r²SCAN+rVV10 run on α-quartz SiO2(10-10) with 7.6 vicinal silanols per nm², after replacing 2.3 OH per nm² by F, 1.31 nm^2 surface supercell finished: energy of the highest occupied electronic state in the slab's upper half, with the vacuum level at zero = -8.35 eV, LUMO level of the upper half of the slab relative to vacuum = -1.45 eV
HSE06//r²SCAN+rVV10 run on hydroxylated m-ZrO2(001) (7.5 bridging OH nm⁻²) after exchange of 5.6 OH nm⁻² for Cl, 1.07 nm^2 surface supercell finished: energy of the highest occupied electronic state in the slab's upper half, with the vacuum level at zero = -8.09 eV, LUMO level of the upper half of the slab relative to vacuum = -3.40 eV
HSE06//r²SCAN+rVV10 run on initially clean InP(110) after adsorption of 12.2 O atoms per nm², 1.47 nm^2 surface supercell (remark: a rebuilt layer, which a real surface needn't reach; r2SCAN+rVV10 missed its lab check on level shifts) finished: energy of the highest occupied electronic state in the slab's upper half, with the vacuum level at zero = -6.20 eV, LUMO level of the upper half of the slab relative to vacuum = -4.20 eV
r²SCAN+rVV10 run on hydroxylated α-Al2O3(1-102), with 4.1 terminal OH and 4.1 bridging OH per nm², after replacing 8.2 OH per nm² by F, 1.22 nm^2 surface supercell (remark: a rebuilt layer, which a real surface needn't reach; the starting surface has a lower form) finished: energy of the highest occupied electronic state in the slab's upper half, with the vacuum level at zero = -7.68 eV, LUMO level of the upper half of the slab relative to vacuum = -2.69 eV
r²SCAN+rVV10 run on initially bare tetragonal SrTiO3(001), SrO-ended, after replacing 14.9 O per nm² by S, 1.21 nm² cell (remark: a rebuilt layer, which a real surface needn't reach; the slab may be too thin) finished: energy of the highest occupied electronic state in the slab's upper half, with the vacuum level at zero = -5.07 eV, LUMO level of the upper half of the slab relative to vacuum = -3.95 eV
r²SCAN+rVV10 run on rutile-type GeO2(110) slab with 8.4 HBr per nm² adsorbed on its originally bare surface, 1.07 nm^2 surface supercell (remark: a rebuilt layer, which a real surface needn't reach; sensitive to the slab's thickness) finished: energy of the highest occupied electronic state in the slab's upper half, with the vacuum level at zero = -7.07 eV, LUMO level of the upper half of the slab relative to vacuum = -3.92 eV
HSE06//r²SCAN+rVV10 run on hydroxylated bixbyite Y2O3(111), with 3.1 bridging OH per nm², after replacing 2.1 OH per nm² by Br, 1.94 nm² cell finished: energy of the highest occupied electronic state in the slab's upper half, with the vacuum level at zero = -7.22 eV, LUMO level of the upper half of the slab relative to vacuum = -1.80 eV
r²SCAN+rVV10 run on initially clean GaAs(110) after adsorption of 17.7 Br atoms per nm², 1.35 nm^2 surface supercell (remark: a lower structure may exist; a rebuilt layer, which a real surface needn't reach; this method missed its lab check on level shifts) finished: energy of the highest occupied electronic state in the slab's upper half, with the vacuum level at zero = -6.15 eV, LUMO level of the upper half of the slab relative to vacuum = -4.88 eV
HSE06//r²SCAN+rVV10 run on initially bare rutile SnO2(110), after replacing 7.0 O per nm² by 2 F each, 1.29 nm² cell (remark: a rebuilt layer, which a real surface needn't reach; sensitive to the slab's thickness) finished: energy of the highest occupied electronic state in the slab's upper half, with the vacuum level at zero = -11.00 eV, LUMO level of the upper half of the slab relative to vacuum = -7.50 eV
HSE06//r²SCAN+rVV10 run on AlN(0001), with OH on three in four of the top Al atoms and H2O on the rest, after adsorbing 8.0 HCl per nm², 1.00 nm² cell (remark: a rebuilt layer, which a real surface needn't reach; the polar slab has an unscreened field; the starting surface has a lower form) finished: energy of the highest occupied electronic state in the slab's upper half, with the vacuum level at zero = -8.00 eV
HSE06//r²SCAN+rVV10 run on mixed Br/F-terminated Si(100)-(2×1), made from the one-Br-per-dimer-atom surface by replacing 0.8 Br per nm² with F, 1.18 nm^2 surface supercell (remark: r2SCAN+rVV10 missed its lab check on level shifts) finished: energy of the highest occupied electronic state in the slab's upper half, with the vacuum level at zero = -6.32 eV, LUMO level of the upper half of the slab relative to vacuum = -4.62 eV
r²SCAN+rVV10 run on hexagonal La2O3(0001), initially bare, with 5.8 O per nm² each replaced by 2 F, 1.20 nm^2 surface supercell (remark: a rebuilt layer, which a real surface needn't reach; the slab may be too thin) finished: energy of the highest occupied electronic state in the slab's upper half, with the vacuum level at zero = -5.92 eV, LUMO level of the upper half of the slab relative to vacuum = -1.65 eV
HSE06//r²SCAN+rVV10 run on GaN(0001) with a mixed termination of 75% Ga–NH2 and 25% Ga–NH3, after Cl replaces 1.0 × 10¹⁴ NH2 per cm², 1.05 nm^2 surface supercell (remark: the polar slab has an unscreened field) finished: energy of the highest occupied electronic state in the slab's upper half, with the vacuum level at zero = -6.15 eV, LUMO level of the upper half of the slab relative to vacuum = -1.90 eV
HSE06//r²SCAN+rVV10 run on initially bare 4H-SiC(11-20), after adsorbing 14.9 Cl per nm², 1.07 nm² cell (remark: a rebuilt layer, which a real surface needn't reach; r2SCAN+rVV10 missed its lab check on level shifts) finished: energy of the highest occupied electronic state in the slab's upper half, with the vacuum level at zero = -6.69 eV, LUMO level of the upper half of the slab relative to vacuum = -4.00 eV
r²SCAN+rVV10 run on initially clean β-Si3N4(10-10) surface after adsorption of 4.5 HBr molecules per nm², 1.32 nm^2 surface supercell (remark: a rebuilt layer, which a real surface needn't reach) finished: energy of the highest occupied electronic state in the slab's upper half, with the vacuum level at zero = -6.24 eV, LUMO level of the upper half of the slab relative to vacuum = -1.81 eV